Calculated properties

Crystal; Case; Method; Remark; Result
free pair of neutral krypton and tellurium atoms; lowest electronic state found, relative to the separate atoms; scalar-relativistic LDA; not checked against measurements; "pair potential V(r) at r = 0.7 Å 939.6 eV; pair potential V(r) at r = 0.8 Å 571.1 eV; pair potential V(r) at r = 0.9 Å 356.3 eV; pair potential V(r) at r = 1 Å 231.4 eV; pair potential V(r) at r = 1.1 Å 155.1 eV; pair potential V(r) at r = 1.2 Å 105.9 eV"
free pair of neutral titanium and rubidium atoms; lowest electronic state found, relative to the separate atoms; scalar-relativistic ωB97M-V; not checked against measurements; "pair potential V(r) at r = 2 Å 3.065 eV; pair potential V(r) at r = 2.2 Å 1.512 eV; pair potential V(r) at r = 2.4 Å 0.721 eV; pair potential V(r) at r = 2.6 Å 0.254 eV; pair potential V(r) at r = 2.8 Å -0.042 eV"
an isolated pair of neutral P and Lu atoms; lowest electronic state found, relative to the separate atoms; scalar-relativistic CCSD(T); not checked against measurements; "pair potential V(r) at r = 1 Å 120.7 eV; pair potential V(r) at r = 1.1 Å 76.70 eV; pair potential V(r) at r = 1.2 Å 48.73 eV; pair potential V(r) at r = 1.3 Å 31.24 eV; pair potential V(r) at r = 1.5 Å 12.98 eV; pair potential V(r) at r = 1.6 Å 7.914 eV"
free pair of neutral silver and hafnium atoms; lowest electronic state found, relative to the separate atoms; scalar-relativistic MP2; "not checked against measurements; lacks spin-orbit coupling, which matters here"; "pair potential V(r) at r = 1.1 Å 146.9 eV; pair potential V(r) at r = 1.2 Å 92.70 eV; pair potential V(r) at r = 1.3 Å 58.82 eV; pair potential V(r) at r = 1.4 Å 37.25 eV; pair potential V(r) at r = 1.5 Å 23.54 eV; pair potential V(r) at r = 1.6 Å 14.85 eV"